{"compound": "MoTe2 on MoS2", "method": "r2SCAN+rVV10 with HSE06 band edges", "conduction band offset of MoTe2 with respect to MoS2 [eV]": 0.387}
{"compound": "PbF2(111) [Fm-3m] on top of Bi2GeTe4(0001) [R-3m]", "method": "r2SCAN+rVV10", "work of interfacial separation [J/m²]": 0.343, "shortest distance across the interface [Å]": 3.62, "interface dipole potential step ΔV [eV]": -0.0924}
{"compound": "MgCO3(10−14) with a Re(0001) overlayer", "method": "r2SCAN+rVV10", "remark": "this method failed a lab check: a work of adhesion's change between two substrates", "work of separation (WoS) [J/m²]": 0.670, "interfacial work of adhesion (bounded above by 2γ of the metal) [J/m²]": 0.675, "θ_c [deg]": 142}
{"compound": "ZnSnP2(101) [I-42d]/ScPO4(100) [I4_1/amd]", "method": "r2SCAN+rVV10 with HSE06 band edges", "valence band offset of ZnSnP2 with respect to ScPO4 [eV]": 3.63, "conduction band offset of ZnSnP2 with respect to ScPO4 [eV]": -1.37}